Simulation summary

Crystal & Theory & Remark & Result \\
\hline
one Ru ad-atom on Ru(0001) covered by 1.0 ML of pseudomorphic Mo & RPBE & not checked against measurements; the added element's arrangement is assumed & lowest hopping diffusion barrier 0.425 eV \\
isolated Cu adatom on Cu(100) with 0.25 ML of Ga substituted into the surface layer & RPBE & not checked against measurements; the added element's arrangement is assumed & lowest hopping diffusion barrier 0.494 eV; surface exchange barrier 0.444 eV \\
single Cu adatom on Mo(110) covered by one pseudomorphic Ru layer & r²SCAN+rVV10 & not checked against measurements; the added element's arrangement is assumed & lowest hopping diffusion barrier 0.615 eV; surface exchange barrier 0.806 eV \\
O monomer on W(110) & RPBE & the same calculation in r2SCAN+rVV10 missed its lab check on barriers & lowest hopping diffusion barrier 0.437 eV \\